DFT results

| crystal | space group | system | functional | remark | resonant phonon-scattering frequency [THz] |
|---|---|---|---|---|---|
| 4H-SiC | P63mc | Sn on C's site, 4H polytype, hexagonal (h) C site, charge +2 | PBEsol (partly with r²SCAN force constants) + T-matrix | not checked against measurements; the defect's scattering is probably a little low; a weak resonance can come from the cell's size; rough, as its electronic state depends on the k-points; the force constants are rough; sensitive to a small gap between the defect's levels | 2.6 |
| Si (silicon) | - | substitutional Nb, charge +1, Nb relaxed off the site | HSE06 (partly with r²SCAN force constants) + T-matrix | not checked against measurements; from a small supercell, whose images affect the defect strongly | 3.0 |